Simulation summary

- CaNi6P4 (P-6m2): r2SCAN imaginary part of the interband dielectric function at 0.5 eV 89, imaginary part of the interband dielectric function at 0.75 eV 48, imaginary part of the interband dielectric function at 1 eV 34, imaginary part of the interband dielectric function at 1.25 eV 22, imaginary part of the interband dielectric function at 1.5 eV 17, imaginary part of the interband dielectric function at 2 eV 13
- LaNiRuP2 (I-4m2): r2SCAN imaginary part of the interband dielectric function at 0.5 eV 71, imaginary part of the interband dielectric function at 0.75 eV 57, imaginary part of the interband dielectric function at 1 eV 39, imaginary part of the interband dielectric function at 1.25 eV 28, imaginary part of the interband dielectric function at 1.5 eV 20, imaginary part of the interband dielectric function at 2 eV 15
- Cu2AgAl2 (P4/mbm): r2SCAN imaginary part of the interband dielectric function at 0.5 eV 49, imaginary part of the interband dielectric function at 0.75 eV 57, imaginary part of the interband dielectric function at 1 eV 39, imaginary part of the interband dielectric function at 1.25 eV 40, imaginary part of the interband dielectric function at 1.5 eV 46, imaginary part of the interband dielectric function at 2 eV 37
- Sr2Au4InSi3 (P-4m2): r2SCAN imaginary part of the interband dielectric function at 3 eV 10, imaginary part of the interband dielectric function at 5 eV 6.0
- Zr5Al (Cmmm): r2SCAN imaginary part of the interband dielectric function at 0.5 eV 79, imaginary part of the interband dielectric function at 0.75 eV 61, imaginary part of the interband dielectric function at 1 eV 54, imaginary part of the interband dielectric function at 1.25 eV 43, imaginary part of the interband dielectric function at 1.5 eV 34, imaginary part of the interband dielectric function at 2 eV 22
- Sc2Pt5Zn (Pbam): r2SCAN imaginary part of the interband dielectric function at 3 eV 19, imaginary part of the interband dielectric function at 5 eV 9.1
- Ba3In2SnBi6 (P-3m1): r2SCAN+rVV10 imaginary part of the interband dielectric function at 3 eV 9.3, imaginary part of the interband dielectric function at 5 eV 5.0
- CuAg2 (I4/mmm): r2SCAN imaginary part of the interband dielectric function at 0.5 eV 15, imaginary part of the interband dielectric function at 0.75 eV 12, imaginary part of the interband dielectric function at 1 eV 5.7, imaginary part of the interband dielectric function at 1.25 eV 2.4, imaginary part of the interband dielectric function at 1.5 eV 1.4, imaginary part of the interband dielectric function at 2 eV 1.8
- LaY2C6 (C2/m): r2SCAN imaginary part of the interband dielectric function at 0.5 eV 18, imaginary part of the interband dielectric function at 0.75 eV 6.2, imaginary part of the interband dielectric function at 1 eV 2.9, imaginary part of the interband dielectric function at 1.25 eV 1.6, imaginary part of the interband dielectric function at 1.5 eV 1.0, imaginary part of the interband dielectric function at 2 eV 0.63
- Hf2SnN (R3m): r2SCAN imaginary part of the interband dielectric function at 0.5 eV 33, imaginary part of the interband dielectric function at 0.75 eV 44, imaginary part of the interband dielectric function at 1 eV 33, imaginary part of the interband dielectric function at 1.25 eV 26, imaginary part of the interband dielectric function at 1.5 eV 20, imaginary part of the interband dielectric function at 2 eV 18
- Ge5Te6 (R-3m): r2SCAN+rVV10 imaginary part of the interband dielectric function at 0.5 eV 39, imaginary part of the interband dielectric function at 0.75 eV 13, imaginary part of the interband dielectric function at 1 eV 9.8, imaginary part of the interband dielectric function at 1.25 eV 16, imaginary part of the interband dielectric function at 1.5 eV 27, imaginary part of the interband dielectric function at 2 eV 45
- tetragonal Pt2MnGa: r2SCAN imaginary part of the interband dielectric function at 3 eV 15, imaginary part of the interband dielectric function at 5 eV 9.3
- Sc2Zn5Ga (Cmcm): r2SCAN imaginary part of the interband dielectric function at 0.5 eV 97, imaginary part of the interband dielectric function at 0.75 eV 55, imaginary part of the interband dielectric function at 1 eV 36, imaginary part of the interband dielectric function at 1.25 eV 35, imaginary part of the interband dielectric function at 1.5 eV 26, imaginary part of the interband dielectric function at 2 eV 14
- La4GaSbN (Cmcm): r2SCAN+rVV10 imaginary part of the interband dielectric function at 0.5 eV 37, imaginary part of the interband dielectric function at 0.75 eV 31, imaginary part of the interband dielectric function at 1 eV 22, imaginary part of the interband dielectric function at 1.25 eV 19, imaginary part of the interband dielectric function at 1.5 eV 15, imaginary part of the interband dielectric function at 2 eV 12
- Sc2CuZn3 (Pmm2): r2SCAN imaginary part of the interband dielectric function at 3 eV 7.5, imaginary part of the interband dielectric function at 5 eV 12
- IrSn3Ge (C2/m): r2SCAN imaginary part of the interband dielectric function at 0.5 eV 54, imaginary part of the interband dielectric function at 0.75 eV 40, imaginary part of the interband dielectric function at 1 eV 32, imaginary part of the interband dielectric function at 1.25 eV 34, imaginary part of the interband dielectric function at 1.5 eV 35, imaginary part of the interband dielectric function at 2 eV 34
- La2PdCu (P2_1/m): r2SCAN imaginary part of the interband dielectric function at 3 eV 11, imaginary part of the interband dielectric function at 5 eV 6.4
- Ca3Cu2Zn7 (R-3m): r2SCAN imaginary part of the interband dielectric function at 3 eV 4.4, imaginary part of the interband dielectric function at 5 eV 5.1
- Rh5Al6 (Immm): r2SCAN imaginary part of the interband dielectric function at 0.5 eV 69, imaginary part of the interband dielectric function at 0.75 eV 29, imaginary part of the interband dielectric function at 1 eV 18, imaginary part of the interband dielectric function at 1.25 eV 19, imaginary part of the interband dielectric function at 1.5 eV 21, imaginary part of the interband dielectric function at 2 eV 20
- Ni3IrZn4 (Pmmm): r2SCAN imaginary part of the interband dielectric function at 0.5 eV 43, imaginary part of the interband dielectric function at 0.75 eV 33, imaginary part of the interband dielectric function at 1 eV 33, imaginary part of the interband dielectric function at 1.25 eV 28, imaginary part of the interband dielectric function at 1.5 eV 27, imaginary part of the interband dielectric function at 2 eV 19
- Mg3Pd2Sn (P4/mmm): r2SCAN imaginary part of the interband dielectric function at 0.5 eV 44, imaginary part of the interband dielectric function at 0.75 eV 43, imaginary part of the interband dielectric function at 1 eV 48, imaginary part of the interband dielectric function at 1.25 eV 37, imaginary part of the interband dielectric function at 1.5 eV 26, imaginary part of the interband dielectric function at 2 eV 14
- Ba3Ga2As4 (C2/m): r2SCAN+rVV10 imaginary part of the interband dielectric function at 0.5 eV 1.5, imaginary part of the interband dielectric function at 0.75 eV 1.3, imaginary part of the interband dielectric function at 1 eV 2.4, imaginary part of the interband dielectric function at 1.25 eV 2.2, imaginary part of the interband dielectric function at 1.5 eV 3.4, imaginary part of the interband dielectric function at 2 eV 7.5
- Bi2SbSe3 (P-3m1): r2SCAN+rVV10 imaginary part of the interband dielectric function at 0.5 eV 9.4, imaginary part of the interband dielectric function at 0.75 eV 7.1, imaginary part of the interband dielectric function at 1 eV 9.0, imaginary part of the interband dielectric function at 1.25 eV 8.8, imaginary part of the interband dielectric function at 1.5 eV 9.9, imaginary part of the interband dielectric function at 2 eV 14
- Ca8Pd2Sn (C2/m): r2SCAN imaginary part of the interband dielectric function at 0.5 eV 48, imaginary part of the interband dielectric function at 0.75 eV 40, imaginary part of the interband dielectric function at 1 eV 30, imaginary part of the interband dielectric function at 1.25 eV 26, imaginary part of the interband dielectric function at 1.5 eV 18, imaginary part of the interband dielectric function at 2 eV 10